First-principles data

1. CoPd2 in C2/m, (100) surface, 19.4 Å film: DFT-HSE06 density of states N(E) averaged over approximately EF ± 0.2 eV 0.299 states/eV per atom, spin polarisation of the electronic states near the Fermi level -28.14 %, max. atomic spin moment ms 2.504 μ_B
2. tetragonal InPd2Yb2 in P4/mbm, no. 127, substitutional Pb impurity at the In site, site fraction 1/6: DFT (LDA) substitutional energy 0.21 eV